Simulation summary

Crystal	Space group	System	Method	Remark	Result
methylated amorphous SiO2 with 2.8 Si-CH3/nm² and 1.4 OH/nm² (model of SiOCH)	-	reaction AsH3 → AsH2* + H* (with the H going to the surface's O, opening one of the surface's Si-O bonds), 1.45 nm² cell	HSE06-D3(BJ)//r2SCAN+rVV10	r2SCAN+rVV10 missed its lab check on barriers; a lower path may exist; one patch of a glass that a learned potential made; the slab may have a lower form	surface reaction barrier starting from the adsorbed state 2.64 eV; TS energy relative to separated reactants 2.14 eV
1T-hafnium disulphide	-	W(Hf), with the pure elements as reservoirs	r2SCAN+rVV10 with HSE06 band edges	not checked against measurements	defect formation energy at mid-gap 4.52 eV; favored charge state for the Fermi level at the gap center 0.00 e
amorphous In-Ga-Zn oxide (In:Ga:Zn = 2:1:1)	-	O atom (bonded to 2 In and 1 Ga; 2.85 Å from the defect) at an O vacancy holding one H (charge -1; as H on metal; the missing O was bonded to 3 In and 1 Ga; nearest metals In at 1.8 Å, In at 2.4 Å, Ga at 2.6 Å, In at 3.5 Å and In at 3.6 Å)	HSE06 on r2SCAN geometries	such values missed their lab check; a learned potential made the glass; it may ionize in a larger cell; metals trap two of the electrons, and in HSE06 such forms are almost never as stable as charge +1; includes a lasting rearrangement of the glass	NQCC C_Q for ¹⁷O 5.17 MHz
metal-insulator-metal stack of amorphous HfO2 and amorphous SiO2 with TiN(001) electrodes (oxygen excess of 1.7 nm⁻²)	-	Ti atom (bonded to 5 N at 1.91 to 2.21 Å; 2.0 Å from the defect's centre; in the electrode's outer plane against the amorphous HfO2) at an O vacancy (2.1 Å into the amorphous HfO2 from the electrode's outer plane) in a stack	PBEsol ΔSCF on r2SCAN geometries	atoms' shifts narrowly missed their lab check; one small model of the interface; includes a wider rearrangement of the stack; atoms move off their sites	ΔEB(Ti 2p) relative to the same atom in the defect-free system -0.11 eV; Ti 2p binding-energy shift excluding final-state screening, vs. the same atom with no defect -0.39 eV; final-state (screening) contribution to the Ti 2p binding energy shift relative to the same atom in the defect-free structure 0.28 eV
copper dialuminide (CuAl2)	I4/mcm	Ga(Al)	RPBE	not checked against measurements	relative formation energy of Ga (most stable site = 0) under extreme Cu-rich conditions, at which a native defect forms at no energy cost 0.00 eV; relative formation energy of Ga (most stable site = 0) under extreme Al-rich conditions, at which a native defect forms at no energy cost 0.14 eV; ΔEf relative to the most stable Ga site (midpoint chemical potentials) 0.00 eV
gas-phase reaction InH2(CF3) → InH2 + CF3	-	-	ωB97M(2)//PBE0-D3(BJ)	not checked against measurements	bond dissociation enthalpy at 298 K 269.2 kJ mol⁻¹
diamond-cubic Ge	Fd-3m	Ag on Ge's site, net spin 2 μB at charge -1 and 1 μB at charge -2	DFT-HSE06	the spin is unsure; such barriers missed their lab check, and real ones can be far lower	Eb (Marcus), electron capture, q = -1 0.11 eV
amorphous phase of In-Ga-Zn-O with 2:1:2 cation stoichiometry	-	O atom (of a hydroxyl; neighbours Zn at 2.03 Å (which has 5 O), Zn at 2.10 Å (4 O), In at 2.23 Å (5 O); H at 0.976 Å; 0.98 Å from the defect) at interstitial H (charge +1; as a hydroxyl; nearest metals Zn at 2.5 Å, Zn at 2.6 Å, In at 2.8 Å, Zn at 2.9 Å and Zn at 3.0 Å), 1 eV broadening, energy scale calibrated to ZnO's measured peak	r2SCAN with a full core hole	such values missed their lab check; a learned potential made the glass	oxygen K-edge XAS onset (0.25 Mb cross-section threshold) 533.87 eV; normalized first moment of the O K-edge XAS spectrum over 528–548 eV 539.08 eV; O K-edge XAS peak position (1st of 3 peaks) 537.0 eV; energy of the 2nd of 3 maxima in the oxygen K-edge X-ray absorption spectrum 538.9 eV; O K-edge XAS peak energy E_peak (3rd of 3) 544.5 eV
gas-phase dissociative ionization e⁻ + GaMe(PH3) → Ga(PH3)⁺ + CH3 + 2 e⁻	-	-	B2GP-PLYP-D3(BJ)//ωB97X-D3(BJ)	not checked against measurements	thermodynamic threshold energy at 0 K 7.82 eV
SiHF2* → SiF2* + H* on the Si-terminated C54-TiSi2(111) surface	-	-	r2SCAN+rVV10//rev-vdW-DF2	not checked against measurements	reaction energy with each species adsorbed separately -0.13 eV
gas-phase abstraction Cu(iPr-amd) + H → Cu(CH3CH(CH2)NC(CH3)NCH(CH3)CH3) + H2	-	iPr-amd: N,N'-diisopropylacetamidinate	ωB97X-D3(BJ)	-	molar activation entropy from infinitely separated reactants along the doublet reaction path at 1 bar and 298 K -109.5 J/(mol K); ΔZPVE from the separated reactants to the doublet TS -0.8 kJ mol⁻¹
amorphous phase of In-Ga-Zn-O with 3:2:1 cation stoichiometry	-	In atom (neighbours O at 2.04, 2.06, 2.11, 2.22 and 2.36 Å; nearest metal Ga at 3.17 Å; 2.56 Å from the defect) at an O vacancy (charge +1; the missing O was bonded to 1 In, 1 Ga and 1 Zn; nearest metals Ga at 1.9 Å, Zn at 2.5 Å, In at 2.6 Å, In at 3.1 Å and Ga at 3.4 Å)	DFT-r2SCAN	not checked against measurements; a learned potential made the glass; it may ionize in a larger cell; this method's Ga and In couplings were 30 to 70% too small in two measured radicals; the isotropic part lacks core polarization; this form is never the stable one in HSE06	¹¹⁵In isotropic hyperfine coupling constant 114 MHz; smallest-magnitude principal value of the ¹¹⁵In hyperfine tensor 112 MHz; ¹¹⁵In A-tensor principal value (middle by absolute value) 112 MHz; A_max(¹¹⁵In) (hyperfine principal value of largest magnitude) 118 MHz
clean silver (111) surface	-	ordered monolayer of the thiol C4H10S (R-SH → RS* + ½ H2, R = butyl), 3.97 molecules per nm², 2 per cell	BEEF-vdW on rev-vdW-DF2 geometries	not checked against measurements; without the metal adatoms that real thiolates bind	reaction energy per molecule relative to the uncoated surface and gas-phase molecules (negative = favorable) -0.59 eV
gaseous phosphorus pentafluoride (PF5)	-	F atom (bonded to P; F-P 1.54 Å; one of 3 alike), isolated molecule	PBEsol ΔSCF on r2SCAN+rVV10 geometries	-	F 1s binding energy (referenced to the vacuum level, calibrated to one measured line) 695.18 eV; F 1s core-level shift with respect to H-bound F in gaseous HF 0.87 eV
an adlayer of atomic N on N/Ti-terminated TiN(100)	-	1.07 nm² cell	rev-vdW-DF2	-	work function Φ at 0.9 nm⁻² 3.51 eV; mean atoms-in-molecules (Bader) net charge per adsorbate at 0.9 per square nanometre -0.76 e
HN(CH3)2 adsorbed on Si-terminated HfSi(210) (axes b < c < a)	-	-	rev-vdW-DF2	this method missed its lab check	E_ads (negative if bound) -1.54 eV; formation energy E_f with respect to gaseous CH4, NH3 and H2 0.35 eV
amorphous In-Ga-Zn oxide (In:Ga:Zn = 1:1:4)	-	O atom (bonded to 1 In, 1 Ga and 1 Zn; 3.70 Å from the defect) at an O vacancy holding two H (charge 0; as two H on metals; the missing O was bonded to 1 Ga and 2 Zn; nearest metals Zn at 1.8 Å, Zn at 1.9 Å, Ga at 2.4 Å, Zn at 3.3 Å and Ga at 3.3 Å)	LAK on r2SCAN geometries	such values missed their lab check; a learned potential made the glass	NQCC C_Q for ¹⁷O 4.63 MHz
bare, unpassivated NiSi(010) (space group No. 62, Pnma setting, b shortest)	-	surface Ni atom (bonded to 4 Si, and to Cl of the adsorbate; 0.1 Å above the adsorbate-free surface's top heavy atom) beside reacted Si2Cl6 (split into Cl4Si2 (on Ni and Si) and 2 × Cl (on Si)), coverage 0.89 per nm²	PBEsol ΔSCF on r2SCAN+rVV10 geometries	its lab check passed, but had no case like this; the thin slab distorts; the surface is metastable, as it has a lower form; other products may be lower	Ni 2p3/2 relative binding energy (substrate line set to zero) -0.87 eV
gaseous tris(dimethylamido)indium (In(NMe2)3)	-	C atom (bonded to 3 H and N; one of 6 alike), isolated molecule	HSE06 ΔSCF on r2SCAN+rVV10 geometries	its lab check passed, but lacked some of these elements	C 1s binding energy (referenced to the vacuum level, calibrated to one measured line) 290.96 eV; XPS chemical shift of C 1s vs. C bonded to 4 H in CH4(g) 0.12 eV
OH-terminated amorphous Ta2O5 (4.7 OH nm⁻²)	-	reaction C3H9Si* + H2 → C3H10Si + H* at a full inhibitor layer of (dimethylamino)trimethylsilane (bound by SiMe3(NMe2) + H* → SiC3H9* + C2H7N; 3.9 per nm²), 1.27 nm² cell	rev-vdW-DF2//r2SCAN+rVV10	r2SCAN+rVV10 missed its lab check on layers' densities and losses; one patch of a glass that a learned potential made; the slab has a lower form	surface reaction barrier starting from the adsorbed state 2.31 eV; TS energy relative to separated reactants 2.24 eV; reaction energy to the adsorbed products, relative to the separated reactants 0.85 eV; ΔE_rxn (separated reactants → separated products) 1.26 eV; overall reaction energy, separated reactants to separated products (annealed surface) 1.09 eV; desorption energy of the gaseous by-product 0.41 eV
trimethyl(pyrrolidino)silane adsorbed on bare θ-TaN(0001), ending in Ta	-	coverage 1.12 per nm², intact	r2SCAN+rVV10	the surface is metastable, as it has a lower form; at best metastable, as a reacted form is lower in r2SCAN+rVV10	min. d(N–Ta), adsorbate N to surface Ta 2.44 Å; min. d(H–Ta), adsorbate H to surface Ta 2.27 Å; largest Δr(Si–N) upon adsorption 0.093 Å; largest Δr(C–N) upon adsorption 0.051 Å; largest Δr(C–H) upon adsorption 0.020 Å
c-boron phosphide	-	Mo(B), charge +1, 2 unpaired electrons	DFT-PBEsol	from a small supercell, whose images affect the defect strongly	Mo self-force constant (same in all directions) 21.7 eV/Å²
gas-phase reaction SnMe3(OEt) → SnMe3 + OEt	-	-	PBE0-D3(BJ)	-	Sn-O bond length to the leaving ligand in the reactant 1.985 Å; cumulative Wiberg-Mayer bond order of the leaving ligand to the remaining fragment 0.69; relaxed bond force constant k_relaxed for the bond that dissociates 294 N/m; Σq_Bader over the atoms of the leaving ligand, reactant state -0.68 e; vertical bond dissociation energy, electronic energy only 354 kJ mol⁻¹
Si dangling bond back-bonded to two N and one O near the Si2N2O/Si(001) interface	-	3.5 Å into the amorphous Si2N2O from interface 1, total charge 0, reaction: Si-H + H2O → Si-OH + H2	RPBE	one path at one site in one model; not checked against measurements	IS energy vs. isolated neutral passivated site + H2O(g) 0.84 eV; transition state (TS) energy with the non-interacting neutral passivated defect and H2O gas molecule as the reference 2.40 eV; energy of the final configuration relative to an isolated uncharged passivated centre and one H2O molecule in vacuum 0.82 eV
non-resonant production of the Cd⁺/O⁻ ion pair by electron impact on gaseous CdO	-	-	B2GP-PLYP-D3(BJ)//ωB97X-D3(BJ)	not checked against measurements; the neutral has a lower form	thermodynamic threshold energy at 0 K 8.10 eV
amorphous In-Ga-Zn oxide (In:Ga:Zn = 1:2:1)	-	O atom (bonded to 1 In, 1 Ga and 1 Zn at 1.92 to 2.03 Å), defect-free, quenched sample 3	LAK on r2SCAN geometries	such values missed their lab check; a learned potential made the glass	NQCC C_Q for ¹⁷O 3.32 MHz
low-density a-InGaZnO4 model with ρ = 5.24 g·cm⁻³	-	O atom (bonded to 3 In; 3.56 Å from the defect) at an O vacancy (charge +2; the missing O was bonded to 1 In, 1 Ga and 2 Zn; nearest metals In at 2.3 Å, Zn at 2.4 Å, Zn at 2.5 Å, Ga at 2.8 Å and Zn at 3.4 Å)	LAK on r2SCAN geometries	such values missed their lab check; a learned potential made the glass	NQCC C_Q for ¹⁷O 6.07 MHz
a Ge dangling bond (backed by three Ge) near the interface of GeO2 on Ge(001)	-	1.5 Å into the Ge from interface 2, total charge +1, reaction: Ge-H + H in a bond of the channel → bare Ge + H2	DFT-r2SCAN	one path at one site in one model; not checked against measurements	activation energy of the reverse reaction 0.75 eV
gas-phase dissociative electron attachment e⁻ + AlMe2(NEt2) → AlMe2 + NEt2⁻	-	-	ωB97M-V//ωB97X-D3(BJ)	not checked against measurements	thermodynamic threshold energy at 0 K 3.44 eV
Ru(0001)-(2×2) with 0.25 ML of O in hcp sites	-	Ti atom (in Cl3Ti; bonded to 3 Cl, and to 2 O and Ru of the surface) of the adsorbed product of the step TiCl4 → TiCl3* + Cl*, coverage 0.99 per nm²	r2SCAN on r2SCAN+rVV10 geometries	the product may have lower forms	ground-state QTAIM charge of Ti 2.05 e; q_Bader(Ti) with the core hole (hole charge included) 1.69 e; core-hole-induced increase in the adsorbate's Bader electron count (overestimates CT) 1.21
a shorted capacitor of wurtzite Al0.67Sc0.33N (0001) between Zr(0001) electrodes	-	8 cation planes thick, ordered alloy with zigzag chains of the rarer cation, hcp Zr strained to fit the film, single domain, planes counted from the interface that the polarization points away from	r2SCAN+rVV10	not checked against measurements; an interface reacted	g(EF) for cation layer 7 0.016 per eV per cation; g(EF) for cation layer 8 0.074 per eV per cation
diamond cubic Si	Fd-3m	B on Si's site next to In on Si's site, charge -1, spin 1/2, about C3v symmetry, nucleus: B with 3 Si at 2.04 Å and 1 In at 2.46 Å, part of the defect and with the most spin	PBEsol on HSE06 geometries	-	¹¹B Fermi contact term A_iso 15.4 MHz; dipolar hyperfine coupling T of ¹¹B (A∥ = a_iso + 2T) 10.8 MHz; ¹¹B nuclear quadrupole coupling eQV_zz/h 1.15 MHz; net spin within the atom's Voronoi cell 0.191 electrons